r2SCAN+rVV10 predicts that ordered CaAs₀.₅P₀.₅ (P6̄m2, no. 187) has an energy above hull (E_hull) of 34 meV atom⁻¹, an energy of cohesion of 4.02 eV per atom and a crystallographic density Dx of 3.09 g cm⁻³. r²SCAN gives the 119Sn Mössbauer spectrum of Rh4Pd2Sn2B (I4/mmm) a Sn Mössbauer shift δ (w.r.t. CaSnO₃ or SnO₂) of 1.51 mm/s, a quadrupole splitting (QS) at the Sn site of 0.27 mm/s, a tin electric field gradient (Vzz) of -3.25 ×10²¹ V/m² and a Sn-site field-gradient asymmetry parameter of 0.00. GW (G0W0@r2SCAN) predicts that La₂Ti₂SiO₉ (C2/m, no. 12) has a calculated band gap of 4.77 eV. r2SCAN+U predicts that Ag₃NiF₆ (P2₁/c, no. 14) has an Ag 4d electron count per atom (filled states) of 9.7, an occupied Ag 4d band center relative to the valence band maximum of -1.31 eV, a Ni 3d electron count per atom (filled states) of 8.1, an occupied Ni 3d band center relative to the valence band maximum of -2.54 eV, a F 2p electron count per atom (filled states) of 5.7 and an occupied F 2p band center relative to the valence band maximum of -3.89 eV.